First-principles data

Formula	Symmetry	System	Functional	Remark	Result	lab value
RuCu3Al4	Cmmm	-	MACE-MPA-0 (machine-learned potential)	-	lowest ω_opt(Γ) (< 0 if imaginary) 100.5 cm⁻¹	-
CsGeBi	P63mc, #186	-	PET-OMat-S (machine-learned potential)	-	lowest ω_opt(Γ) (< 0 if imaginary) 25.41 cm⁻¹	-
CdIn2GeSb4	I-42m, #121	-	MACE-MPA-0 (machine-learned potential)	-	lowest ω_opt(Γ) (< 0 if imaginary) 34.12 cm⁻¹	-
Co3PtNi2	P3m1, #156	-	MACE-MPA-0 (machine-learned potential)	-	lowest ω_opt(Γ) (< 0 if imaginary) 61.04 cm⁻¹	-
Cu2CdPbS3Te	Cm, #8	-	DFT (r2SCAN)	-	lowest ω_opt(Γ) (< 0 if imaginary) 53.98 cm⁻¹	-
C2H6N10S2	P-1, #2	-	HSE06+D3(BJ)	-	lowest ω_opt(Γ) (< 0 if imaginary) 91.50 cm⁻¹	-
FeGaAl	I4mm, #107	-	WC	-	lowest ω_opt(Γ) (< 0 if imaginary) 210.7 cm⁻¹	-
InMoIr2	P4/mmm	-	DFT (PBEsol)	-	lowest ω_opt(Γ) (< 0 if imaginary) 101.4 cm⁻¹	-
Co4Ga3Al	R-3m, #166	-	DFT (PBEsol)	-	lowest ω_opt(Γ) (< 0 if imaginary) 137.1 cm⁻¹	-
GeSi5	P-3m1	+1% uniaxial strain along [0001]	GFN1-xTB (tight binding)	-	lowest ω_opt(Γ) (< 0 if imaginary) 49.10 cm⁻¹	-
InAlSe2	P4/mmm, #123	-	PET-OMat-S (machine-learned potential)	-	lowest ω_opt(Γ) (< 0 if imaginary) 27.35 cm⁻¹	-
CO2	R-3c	at 2 GPa	HSE06+D3	-	lowest ω_opt(Γ) (< 0 if imaginary) 43.60 cm⁻¹	-
RuNiAl	Cmcm	-	MACE-MPA-0 (machine-learned potential)	-	lowest ω_opt(Γ) (< 0 if imaginary) 78.31 cm⁻¹	-
ZrMg2Ga	I4/mmm, #139	-	PET-OMat-S (machine-learned potential)	-	lowest ω_opt(Γ) (< 0 if imaginary) 82.00 cm⁻¹	-
In5GaAl2Sb8	Cm, #8	-	PET-OMat-S (machine-learned potential)	doubtful: it relaxed to a cell whose proportions differ from the given one's by over 8%	lowest ω_opt(Γ) (< 0 if imaginary) 30.08 cm⁻¹	-
Ba2CoAgN	P4/mmm, #123	-	DFT (PBEsol)	-	lowest ω_opt(Γ) (< 0 if imaginary) 35.27 cm⁻¹	-
Sr2CaPBi	P4/mmm	-	PET-OMAD-S (machine-learned potential)	-	lowest ω_opt(Γ) (< 0 if imaginary) -35.02 cm⁻¹	-
MgCdBe2Se4	P3m1, #156	-	SevenNet-l3i5+D3(BJ) (machine-learned potential)	-	lowest ω_opt(Γ) (< 0 if imaginary) 20.48 cm⁻¹	-
Ba3CaTa4Ir4	I4mm, #107	-	PET-MAD-S 1.6 (machine-learned potential)	-	lowest ω_opt(Γ) (< 0 if imaginary) 56.89 cm⁻¹	-
cubic barium disilicide	-	-	DFT (LDA)	-	lowest ω_opt(Γ) (< 0 if imaginary) 56.34 cm⁻¹	-
TaTiCo6	Pmm2, #25	-	DFT (PBEsol)	-	lowest ω_opt(Γ) (< 0 if imaginary) 121.4 cm⁻¹	-
SnGe2STe2	Imm2, #44	-	PET-MAD-S 1.6 (machine-learned potential)	-	lowest ω_opt(Γ) (< 0 if imaginary) -136.5 cm⁻¹	-
Ti2TaNbCu2Al10	I4/mmm, #139	-	DFT (PBEsol)	-	lowest ω_opt(Γ) (< 0 if imaginary) 55.14 cm⁻¹	-
SrV10O15	Cmce, #64	+3% [010] uniaxial strain, lateral dimensions fixed	DFT (PBEsol)	-	lowest ω_opt(Γ) (< 0 if imaginary) -35.52 cm⁻¹	-
ZrTa2W8	C2/m, #12	-	DFT (PBEsol)	-	lowest ω_opt(Γ) (< 0 if imaginary) 102.4 cm⁻¹	-
Lu3TlC	Pm-3m	-	PET-MAD-S 1.6 (machine-learned potential)	-	lowest ω_opt(Γ) (< 0 if imaginary) 80.12 cm⁻¹	-
PbCo2F6	P-31m, #162	-	SevenNet-l3i5 (machine-learned potential)	-	lowest ω_opt(Γ) (< 0 if imaginary) 82.44 cm⁻¹	-
MnIr4Ge6	I-42m, #121	-	SevenNet-l3i5 (machine-learned potential)	not the ground state	lowest ω_opt(Γ) (< 0 if imaginary) -28.60 cm⁻¹	-
tetragonal CaTiO3	I4/mcm	-1.5% uniaxial strain along [110]	rigid-ion Morse (force field)	-	lowest ω_opt(Γ) (< 0 if imaginary) -92.40 cm⁻¹	-
LuCuAl4Ge2	R-3m, #166	-	PET-OMat-S (machine-learned potential)	-	lowest ω_opt(Γ) (< 0 if imaginary) 61.60 cm⁻¹	-
H-type lanthanum disilicate	-	+1.5% [010] uniaxial strain	DFT (r2SCAN)	-	lowest ω_opt(Γ) (< 0 if imaginary) 47.20 cm⁻¹; ⟨ε∞⟩ 3.437; static refractive index n(0) averaged over directions 1.854	unstrained La2Si2O7 (phase not stated): refractive index = 1.752 (at 589 nm, least principal value)
GeZr3O8	P-4m2, #115	-	DFT (PBEsol)	-	lowest ω_opt(Γ) (< 0 if imaginary) -152.3 cm⁻¹	-